[r²SCAN on HSE06 geometries] MgO in Fm-3m, Li on Mg's site next to N on O's site, charge 0, spin 1, about C2v symmetry, nucleus: O with 6 Mg at 2.09 to 2.13 Å, 2.96 Å from the atom with the most spin, mean of 4 alike (remark: in a test radical the isotropic part was over 25% off the all-electron value): Fermi contact hyperfine coupling a_iso of ¹⁷O = -2.99 MHz, anisotropic ¹⁷O hyperfine coupling constant b (A∥ = a + 2b) = -3.21 MHz
[rev-vdW-DF2] Cs_ad on free-standing ML 2H-WSe2 (remark: depends on the cell's size; not checked against measurements): binding energy of the free neutral atom to the sheet (positive if bound) = 1.29 eV